formula	system	method	rise of the TiF4 (at 15.37 fs) [Å]	rise of the TiF4 (at 32.11 fs) [Å]	rise of the TiF4 (at 51.76 fs) [Å]	rise of the TiF4 (at 74.22 fs) [Å]	rise of the TiF4 (at 96.67 fs) [Å]	rise of the TiF4 (at 120.72 fs) [Å]
clean TiN(100) after replacing N with 3 F at 2.8 nm⁻²	recoil ejection of TiF4 from the surface, collective outward surface-normal recoil of 9.062 eV on TiF₄ with its co-shared ligands, 1 Ti-N and 4 F-Ti substrate bonds, Ti 0.20 Å below the highest atom, 0.71 nm² cell, 0 K, one trajectory	r2SCAN molecular dynamics	0.540	1.04	1.54	2.06	2.54	3.03